DFT results

Crystal & Space group & Theory & Result \\
\hline
K2AgSb & Cmcm & r2SCAN+rVV10 & first-order pressure coefficient of the electronic gap -0.8 meV/GPa; theoretical V(dE_g/dV) 0.02 eV; theoretical V(∂E$_g$^dir/∂V) 0.39 eV; incompressibility K 21.0 GPa \\
Rb3La2ScTe6 & C2/m & r2SCAN+rVV10 & barycentre of the filled part of the Sc 3d band referenced to the valence band edge E$_v$ -1.57 eV; 5s-projected electron count per Te site in the occupied bands 1.8; barycentre of the filled part of the Te 5s band referenced to the valence band edge E$_v$ -9.78 eV; 5p-projected electron count per Te site in the occupied bands 4.8; barycentre of the filled part of the Te 5p band referenced to the valence band edge E$_v$ -1.42 eV \\
triclinic Bi$_2$V$_3$(PO$_4$)$_6$ & P1, triclinic & r2SCAN+U & total spin magnetic moment with spin-orbit coupling 3.00 μB per formula unit \\
cadmium thiogallate (CdGa$_2$S$_4$) & - & r²SCAN & electric field gradient V$_{zz}$ at Cd 4.45 ×10²¹ V/m²; EFG asymmetry parameter η at the Cd site 0.00; electric field gradient V$_{zz}$ at S -9.14 ×10²¹ V/m²; EFG asymmetry parameter η at the S site 0.66; absolute value of the nuclear quadrupole coupling constant of sulfur 15.3 MHz; highest nuclear quadrupole resonance frequency of sulfur 8.20 MHz \\
orthorhombic Y$_4$AuSe$_3$ & Cmmm, orthorhombic & r²SCAN & N(E$_F$) including spin-orbit coupling 0.52 per eV per atom \\
triclinic C$_{14}$H$_{18}$Cl$_2$N$_6$O$_6$ & P$\bar{1}$, triclinic & r2SCAN with spin–orbit coupling & spin-orbit-induced spin splitting in the valence band 0.00 meV; k-linear spin-splitting coefficient of the valence band 0.00 eV Å; spin-splitting energy ΔE (CB) 0.00 meV; spin-splitting coefficient α for conduction electrons 0.00 eV Å \\
hexagonal Ba$_2$Mg$_6$Au$_3$ & P$\bar{6}$2m, hexagonal & r²SCAN & minimum magnesium–gold bond distance d$_{min}$ 2.72 angstrom; minimum barium–gold bond distance d$_{min}$ 3.53 angstrom \\
rhombohedral Y$_2$NiCoO$_6$ & R$\bar{3}$, rhombohedral & r2SCAN+U & compression modulus 182 GPa \\
tetragonal Ce$_2$SbO$_2$ & I4/mmm, tetragonal & r²SCAN & on-site magnetic moment m_Ce 0.70 μB \\
orthorhombic CrGeOS & Amm2, orthorhombic & r2SCAN+rVV10 & ρ × λ (worst axis) 55.8 ×10⁻¹⁶ Ω m² \\
LaRuAl3 & P63/mmc & r²SCAN & formation energy per atom -0.57 eV per atom \\
tetragonal HfFe$_4$Ge$_6$ & I$\bar{4}$2m, tetragonal & r²SCAN & d ln μ/d ln V of the magnetic moment μ 9.15; incompressibility K 123 GPa \\
orthorhombic BeB$_2$C$_2$ & Pmmn, orthorhombic & r²SCAN & r²SCAN bandgap excluding SOC 0.42 eV \\
ZrInBi & I4/mmm & r2SCAN+rVV10 & reflectivity at 450 nm 51 %; reflectivity at 550 nm 54 %; reflectivity at 633 nm 52 %; reflectivity at 650 nm 52 % \\
cubic LuInF$_6$ & Fm$\bar{3}$m, cubic & HSE & theoretical minimum direct energy gap 8.13 eV; theoretical electronic band gap E$_g$ with SOC included 7.80 eV; theoretical lowest direct energy gap with spin–orbit effects 8.01 eV \\
cubic AgCr$_4$SnSe$_8$ & F$\bar{4}$3m, cubic & HSE & theoretical energy gap 0.00 eV \\